## aminated m-HfO2(001) with 3.8 bridging NH2/nm² and 3.8 bridging OH/nm², O atom (bonded to H and O; accepting an H bond from N, donating an H bond to O) of intact adsorbed H2O2, adsorbed at a surface density of 0.95 × 10¹⁴ per cm²
r²SCAN ΔSCF on r²SCAN+rVV10 geometries results
remark: its lab check passed, but had no case like this; the surface is metastable, as it has a lower form; less sure, as electrons probably drifted into a level that the hole pulls down
E_B(O 1s) (adsorbate-free surface E_vac = 0, calibrated to one experimental line): 537.63 eV
O 1s chemical shift referenced to the substrate's own O 1s line: 2.92 eV
screening component of the substrate-referenced oxygen 1s binding-energy shift: 0.64 eV